Computed values

Crystal	Space group	System	Functional	Remark	Result
HfSiO4	I41/amd	N on O's site next to N on O's site, charge +1, spin 1/2, about C1 symmetry, nucleus: Si with 3 O at 1.62 Å and 1 N at 1.76 Å, 2.56 Å from the atom with the most spin	r²SCAN on HSE06 geometries	a lower, rearranged state exists	net unpaired spin inside the atomic Voronoi polyhedron 0.026 electrons
tetragonal rutile stannic oxide	-	Hg$_{Sn}$ defect, charge +1, spin 1/2, about C2h symmetry, nucleus: Sn with 6 O at 2.04 to 2.13 Å, 3.88 Å from the atom with the most spin, mean of 2 alike	r²SCAN on HSE06 geometries	-	net unpaired spin inside the atomic Voronoi polyhedron 0.000 electrons
A-lanthanum(III) oxide	-	Si$_{La}$–Sr$_{La}$ complex, charge +1, spin 1/2, about C1 symmetry, nucleus: La with 7 O at 2.34 to 2.77 Å, 2.77 Å from the atom with the most spin	HSE06 hybrid DFT	a lower, rearranged state exists	net unpaired spin inside the atomic Voronoi polyhedron -0.005 electrons; PAW-sphere p spin population of the atom -0.001 electrons; d-orbital spin population in the atom's PAW sphere -0.002 electrons
gallium(III) nitride	-	Be$_{Ga}$–P$_{N}$ complex, charge 0, spin 1/2, about Cs symmetry, nucleus: P with 3 Ga at 2.24 to 2.25 Å and 1 Be at 2.25 Å, part of the defect and with the most spin	DD-PBE0 on HSE06 geometries	-	net unpaired spin inside the atomic Voronoi polyhedron 0.459 electrons
monoclinic HfO2	P21/c	Sc on Hf's site next to W on Hf's site, charge +2, spin 1/2, about C1 symmetry, nucleus: W with 7 O at 1.85 to 2.25 Å, part of the defect, 3.66 Å from the atom with the most spin	HSE06 hybrid DFT	-	net unpaired spin inside the atomic Voronoi polyhedron -0.003 electrons; site-projected net spin of s character (PAW sphere) -0.001 electrons; d-orbital spin population in the atom's PAW sphere -0.003 electrons
4H-silicon carbide	P6$_3$mc	Cl$_{C}$–Ga$_{Si}$ complex, 4H polytype, charge +1, spin 1/2, on the hexagonal site of C and the hexagonal site of Si, about Cs symmetry, nucleus: Si with 4 C at 1.88 to 1.90 Å and 1 Si at 2.63 Å, 2.63 Å from the atom with the most spin, mean of 2 alike	DD-PBE0 on HSE06 geometries	-	net unpaired spin inside the atomic Voronoi polyhedron 0.050 electrons
cubic yttrium(III) oxide	Ia$\bar{3}$	Zr$_{Y}$–O$_{i}$ complex, charge 0, spin 1/2, on the Y site with 6 O at a mean 2.28 Å, about C1 symmetry, nucleus: Y with 7 O at 2.23 to 2.52 Å, 2.52 Å from the atom with the most spin	r²SCAN on HSE06 geometries	this charge is never the stable one	net unpaired spin inside the atomic Voronoi polyhedron 0.005 electrons
gallium(III) phosphide	-	Zn$_{Ga}$–Vac$_{P}$ complex, charge +1, spin 1/2, about C3v symmetry, nucleus: P with 4 Ga at 2.32 to 2.39 Å, 2.32 Å from the atom with the most spin, mean of 3 alike	r²SCAN on HSE06 geometries	this charge is never the stable one	net unpaired spin inside the atomic Voronoi polyhedron 0.024 electrons
cubic diamond (carbon)	-	Ge$_{C}$–S$_{C}$ complex, charge -1, spin 1/2, about Cs symmetry, nucleus: C with 4 C at 1.50 to 1.58 Å, 1.5 Å from the atom with the most spin	r²SCAN on HSE06 geometries	-	net unpaired spin inside the atomic Voronoi polyhedron 0.007 electrons
monoclinic zirconium oxide	P2$_1$/c	Sc$_{Zr}$–Vac$_{O}$ complex, charge +2, spin 1/2, on the O site with 3 Zr at a mean 2.09 Å, about C1 symmetry, nucleus: Zr with 7 O at 2.03 to 2.27 Å, 2.22 Å from the atom with the most spin	PBEsol on HSE06 geometries	-	net unpaired spin inside the atomic Voronoi polyhedron -0.008 electrons
ordered Hf$_{0.5}$Zr$_{0.5}$O$_2$	Pc	Sc$_{Hf}$–H$_{i}$ complex, polar orthorhombic phase, Hf and Zr in alternate (001) planes, charge +1, spin 1/2, about C1 symmetry, nucleus: Hf with 7 O at 2.02 to 2.26 Å, 2.26 Å from the atom with the most spin	PBEsol on HSE06 geometries	-	net unpaired spin inside the atomic Voronoi polyhedron -0.009 electrons
aluminum nitride	-	Ge$_{Al}$–Hf$_{Al}$ complex, charge -1, spin 1/2, about Cs symmetry, nucleus: Al with 4 N at 1.86 to 1.90 Å, 3.33 Å from the atom with the most spin, mean of 2 alike	DD-PBE0 on HSE06 geometries	-	net unpaired spin inside the atomic Voronoi polyhedron 0.008 electrons
diamond cubic Si	Fd-3m	Ge on Si's site next to Se on Si's site, charge +1, spin 1/2, about C3v symmetry, nucleus: Si with 4 Si at 2.36 Å, 8.13 Å from the atom with the most spin, mean of 6 alike	r²SCAN on HSE06 geometries	probably depends on the cell's size	net unpaired spin inside the atomic Voronoi polyhedron 0.005 electrons
alpha-aluminium oxide	R$\bar{3}$c	Si$_{Al}$–Zr$_{Al}$ complex, charge +1, spin 1/2, about C1 symmetry, nucleus: Al with 6 O at 1.84 to 1.98 Å, 3.57 Å from the atom with the most spin	DD-PBE0 on HSE06 geometries	this charge is never the stable one	net unpaired spin inside the atomic Voronoi polyhedron 0.002 electrons
germanium	-	P$_{Ge}$–Vac$_{Ge}$ complex, at the measured lattice, charge -2, spin 1/2, about Cs symmetry, nucleus: Ge with 3 Ge at 2.48 to 2.53 Å, with the most spin, mean of 2 alike	PBEsol on HSE06 geometries	probably depends on the cell's size; sensitive to the k-mesh	net unpaired spin inside the atomic Voronoi polyhedron 0.113 electrons